First-principles data

CdAl2Te4 [I-42m], (001) surface by DD-RSH-CAM, with the vacuum from r²SCAN+rVV10 => depth of the valence band maximum below the vacuum level from DD-RSH-CAM 5.35 eV, depth of the DD-RSH-CAM conduction band minimum below the vacuum level 2.94 eV
TiC-gated AlN/GaN heterostructure (ε = −2.4%, barrier thickness 8 ML, In at channel plane 3) by PBE (remark: planes in order from the GaN) => 2DEG sheet density 1.10 10¹²/cm², ⟨ΦB⟩ 2.52 eV, minimum rumpling of a nitride plane 0.62 Å, two-dimensional electron gas (2DEG) depth 6.09 Å, sub-band splitting 1.11 eV
EuMgF4 (europium magnesium fluoride) [Cmc2_1, No. 36] by r2SCAN meta-GGA => mean atomic volume 13.3 Å3/atom
RaUO4 [P-1] by r²SCAN+rVV10 => computed band-gap energy 2.27 eV
K2CdP2O7 [C2/c, No. 15] by r2SCAN meta-GGA => magnetic moment per atom 0.00 μ_B/atom
TaP2 [C2/m], (20-1) surface by r2SCAN meta-GGA => surface energy 1.64 J m-2
BaSc2Rh4 [P4/mmm] by r2SCAN meta-GGA => computed band-gap energy 0.00 eV
CuI [F-43m] by r2SCAN meta-GGA => density ρ 5.86 g/cm³, energy relative to competing phases 26 meV atom⁻¹, E_coh 2.76 eV per atom [lab value: CuI (zincblende, F-43m): density = 5.686 g/cm³ (300 K, X-ray)]
Tl3CdCl5 (thallium cadmium chloride) [I4/mcm, No. 140] by r²SCAN+rVV10 => density ρ 5.93 g/cm³, energy relative to competing phases 38 meV atom⁻¹, E_coh 2.93 eV per atom
YCuGe (yttrium copper germanide) [P6_3/mmc, No. 194] by r2SCAN meta-GGA => density ρ 6.51 g/cm³, energy relative to competing phases -60 meV atom⁻¹, E_coh 4.73 eV per atom, density of states at the Fermi level 0.31 per eV per atom
LiBaIr intermetallic [P6_3/mmc, No. 194], (0001) face by DFT (PBE) => surface energy 0.90 J m-2
SrGa2B2O7 [Cmcm, No. 63] by DFT (PBEsol) => isochoric thermal pressure coefficient γV at 300 K calculated with PBEsol 1.98 MPa/K
TiCoGa4Ge (titanium cobalt gallium germanide) [P4/mmm, No. 123] by DFT (PBE) => computed band-gap energy 0.00 eV
CsBa2Br5 [P21/c] by r²SCAN+rVV10 => computed band-gap energy 4.96 eV
NbSBr [R3m, No. 160], (11-20) face by the study of adsorption in HSE06+D4 (starting from r²SCAN's structures) => CO adsorption energy (HSE06+D4) -1.14 eV
ZrIr3Pt2Al2 intermetallic [P4/mmm, No. 123], (100) face by r2SCAN meta-GGA => surface energy 2.47 J m-2